formula	symmetry	system	method	remark	result
ZnInGaO4	R3m	As on O's site, ordered model, (1 Ga + 3 Zn)-coordinated O site, neutral, 1 unpaired electron, 1e20 defects/cm³	r²SCAN + T-matrix and Boltzmann transport	this method missed its lab check; leaves out scattering by the defect's spin or reorientation; the real, disordered material conducts heat much less well	lattice thermal conductivity at 300 K (perpendicular to c) 15.4 W/(m K); lattice thermal conductivity at 300 K (along c) 10.2 W/(m K)
4H-CSi	-	interstitial Zn atom (Zn_i), 4H structure, charge-neutral defects, mean over crystallographic directions	HSE06 (partly with r²SCAN force constants) + T-matrix and Boltzmann transport	the same calculation in r2SCAN missed its lab check; from a small supercell, whose images affect the defect strongly	lattice thermal conductivity at 300 K (1e17 defects/cm³) 468 W/(m K); lattice thermal conductivity at 300 K (1e18 defects/cm³) 446 W/(m K); lattice thermal conductivity at 300 K (1e19 defects/cm³) 343 W/(m K); lattice thermal conductivity at 300 K (1e20 defects/cm³) 162 W/(m K)
GaN	-	interstitial Fe atom (Fe_i), 1 × 10^20 defects per cm^3, each with charge +3 and 5 unpaired electrons, no scattering by free carriers, mean over crystal directions	HSE06 (partly with r²SCAN force constants) + T-matrix and Boltzmann transport	the same calculation in r2SCAN missed its lab check on dopants that give free carriers; the defect's scattering is probably a little low; leaves out scattering by the defect's spin or reorientation	lattice thermal conductivity at 300 K (with only the defect's force-constant change, as if it had no mass) 101 W/(m K)
monoclinic Ga2O3	-	K dopant on a Ga site (K_Ga), octahedral Ga site, -2 charge state, free-carrier scattering neglected, directionally averaged	PBEsol (partly with r²SCAN force constants) + T-matrix and Boltzmann transport	the same calculation in r2SCAN missed its lab check on dopants that give free carriers; the defect's scattering is probably a little low	lattice thermal conductivity at 300 K (1e17 defects/cm³) 17.0 W/(m K); lattice thermal conductivity at 300 K (1e18 defects/cm³) 16.9 W/(m K); lattice thermal conductivity at 300 K (1e19 defects/cm³) 16.4 W/(m K); lattice thermal conductivity at 300 K (1e20 defects/cm³) 13.1 W/(m K); lattice thermal conductivity at 300 K (1e21 defects/cm³) 6.81 W/(m K)
SeZn	-	Ge dopant on a Zn site (Ge_Zn), N_defect = 1e20 cm^-3, charge state +2, free-carrier scattering omitted	PBEsol (partly with r²SCAN force constants) + T-matrix and Boltzmann transport	the same calculation in r2SCAN missed its lab check on dopants that give free carriers; the defect's scattering is probably a little low; the change in the bonds probably reaches beyond the atoms calculated	lattice thermal conductivity at 300 K (with only the defect's force-constant change) 15.3 W/(m K)
C	#227	interstitial Na atom (Na_i), q = -1, no scattering by free electrons or holes	r²SCAN + T-matrix and Boltzmann transport	this method missed its lab check on dopants that give free carriers; rough, as it's largely extrapolated to long waves	lattice thermal conductivity at 300 K (1e21 defects/cm³) 167 W/(m K)
diamond cubic Si	Fd-3m	interstitial Cu, neutral, 1 unpaired electron, 1e20 defects/cm³	HSE06 (partly with r²SCAN force constants) + T-matrix and Boltzmann transport	the same calculation in r2SCAN missed its lab check; leaves out scattering by the defect's spin or reorientation	lattice thermal conductivity at 300 K (free paths limited by boundaries to 20 nm) 14.7 W/(m K); lattice thermal conductivity at 300 K (free paths limited by boundaries to 100 nm) 30.0 W/(m K); lattice thermal conductivity at 300 K (free paths limited by boundaries to 1000 nm) 46.6 W/(m K)
monoclinic HfO2	P21/c	Mn on Hf's site, charge -2, 5 unpaired electrons, no free-carrier scattering, 1e20 defects/cm³, averaged over directions	HSE06 (partly with r²SCAN force constants) + T-matrix and Boltzmann transport	the same calculation in r2SCAN missed its lab check on dopants that give free carriers; the defect's scattering is probably a little low; leaves out scattering by the defect's spin or reorientation; the host's anharmonic force constants fit less well than usual	lattice thermal conductivity at 300 K (free paths limited by boundaries to 20 nm) 4.90 W/(m K); lattice thermal conductivity at 300 K (free paths limited by boundaries to 100 nm) 7.43 W/(m K); lattice thermal conductivity at 300 K (free paths limited by boundaries to 1000 nm) 10.2 W/(m K)
AlSb	-	Si dopant on an Al site (Si_Al), charge state -1, Si relaxed off-center, resembling an interstitial–vacancy pair, free-carrier scattering neglected	PBEsol (partly with r²SCAN force constants) + T-matrix and Boltzmann transport	the same calculation in r2SCAN missed its lab check on dopants that give free carriers; the defect's scattering is probably a little low; from a small supercell, whose images affect the defect strongly	lattice thermal conductivity at 300 K (1e17 defects/cm³) 40.5 W/(m K); lattice thermal conductivity at 300 K (1e18 defects/cm³) 38.5 W/(m K); lattice thermal conductivity at 300 K (1e19 defects/cm³) 28.8 W/(m K); lattice thermal conductivity at 300 K (1e20 defects/cm³) 13.6 W/(m K); lattice thermal conductivity at 300 K (1e21 defects/cm³) 5.25 W/(m K)
cubic BAs	F-43m	Ti on B's site, charge -1, 2 unpaired electrons, Ti relaxed off the site, like an interstitial beside a vacancy, no free-carrier scattering	HSE06 (partly with r²SCAN force constants) + T-matrix and Boltzmann transport	the same calculation in r2SCAN missed its lab check on dopants that give free carriers; leaves out scattering by the defect's spin or reorientation; from a small supercell, whose images affect the defect strongly	lattice thermal conductivity at 300 K (1e17 defects/cm³) 1530 W/(m K); lattice thermal conductivity at 300 K (1e18 defects/cm³) 1030 W/(m K); lattice thermal conductivity at 300 K (1e19 defects/cm³) 316 W/(m K); lattice thermal conductivity at 300 K (1e20 defects/cm³) 98.8 W/(m K); lattice thermal conductivity at 300 K (1e21 defects/cm³) 42.3 W/(m K)
wurtzite ZnO	P63mc	Pt on Zn's site, charge -1, 1 unpaired electron, Pt relaxed off the site, no free-carrier scattering, averaged over directions	r²SCAN + T-matrix and Boltzmann transport	this method missed its lab check on dopants that give free carriers; the defect's scattering is probably a little low; leaves out scattering by the defect's spin or reorientation	lattice thermal conductivity at 300 K (1e17 defects/cm³) 47.9 W/(m K); lattice thermal conductivity at 300 K (1e18 defects/cm³) 46.6 W/(m K); lattice thermal conductivity at 300 K (1e19 defects/cm³) 38.8 W/(m K); lattice thermal conductivity at 300 K (1e20 defects/cm³) 19.9 W/(m K); lattice thermal conductivity at 300 K (1e21 defects/cm³) 5.98 W/(m K)
bixbyite In2O3	-	Ni dopant on an In site (Ni_In), site In (S6), q = -1, 2 unpaired electrons, free-carrier scattering off, N_def = 1×10²⁰/cm³	HSE06 (partly with r²SCAN force constants) + T-matrix and Boltzmann transport	the same calculation in r2SCAN missed its lab check on dopants that give free carriers; the defect's scattering is probably a little low; leaves out scattering by the defect's spin or reorientation	lattice thermal conductivity at 300 K (free paths limited by boundaries to 20 nm) 3.67 W/(m K); lattice thermal conductivity at 300 K (free paths limited by boundaries to 100 nm) 6.04 W/(m K); lattice thermal conductivity at 300 K (free paths limited by boundaries to 1000 nm) 10.0 W/(m K)